First-principles data

1. B6 N1 P5 in #156: DFT-r2SCAN orientationally averaged effective hole mass (harmonic average) 0.336 mₑ
2. Mg1 O6 Sn3 Zn2 in #42: DFT-r2SCAN orientationally averaged effective hole mass (harmonic average) 0.704 mₑ, highest phonon frequency at q = 0 for the cell used in the calculation 631.6 cm⁻¹, enthalpy of mixing ΔH_mix from the I4mm end members MgSnO2 and ZnSnO2 6.625 meV atom⁻¹
3. Mg1 P2 Rb4 in #166: DFT-r2SCAN orientationally averaged effective hole mass (harmonic average) 2.446 mₑ
4. Ag1 Br1 Ca1 Se1 in #166: r²SCAN-L orientationally averaged effective hole mass (harmonic average) 0.818 mₑ
5. Cl6 Cs1 Ga1 In1 K1 in #146: optB88-vdW orientationally averaged effective hole mass (harmonic average) 1.078 mₑ
6. Li2PdH4 in I4/mmm: mBJ orientationally averaged effective hole mass (harmonic average) 1.473 mₑ
7. FeScF6 in R-3: DFT-PBEsol (remark: doubtful) orientationally averaged effective hole mass (harmonic average) 1.658 mₑ
8. ZnGa2SnN4 in I-42m: DFT-PBEsol orientationally averaged effective hole mass (harmonic average) 0.219 mₑ, modulus of rigidity (Hill average) 83.44 GPa, Young's modulus (Voigt–Reuss–Hill average) 214.7 GPa, elastic stiffness coefficient c11 226.0 GPa, elastic stiffness coefficient c12 135.7 GPa
9. As2 Sr3 in #164: N12 orientationally averaged effective hole mass (harmonic average) 0.197 mₑ, modulus of rigidity (Hill average) 16.92 GPa, Young's modulus (Voigt–Reuss–Hill average) 43.60 GPa, elastic stiffness coefficient c11 63.43 GPa, elastic stiffness coefficient c12 28.86 GPa, elastic stiffness coefficient c13 27.36 GPa
10. Na2 P1 Se4 Tl1 in #121: r²SCAN+SOC orientationally averaged effective hole mass (harmonic average) 1.313 mₑ
11. C4 Ca1 S4 in #141: DFT (LDA) (remark: doubtful) orientationally averaged effective hole mass (harmonic average) 1.782 mₑ
12. K1 Rb1 Se1 in #62: DFT-r2SCAN orientationally averaged effective hole mass (harmonic average) 1.664 mₑ, highest phonon frequency at q = 0 for the cell used in the calculation 148.3 cm⁻¹
13. Ca1 Cd2 Cs2 Te4 in #12: DFT-r2SCAN orientationally averaged effective hole mass (harmonic average) 0.604 mₑ
14. BaSr2HfSn2O9 in P3m1: DFT-PBEsol (remark: doubtful) orientationally averaged effective hole mass (harmonic average) 1.127 mₑ
15. K3SbTe3 in R3m: DFT-r2SCAN orientationally averaged effective hole mass (harmonic average) 0.755 mₑ
16. In2 N4 Zn1 Zr1 in #82: mTASK (remark: doubtful) orientationally averaged effective hole mass (harmonic average) 1.636 mₑ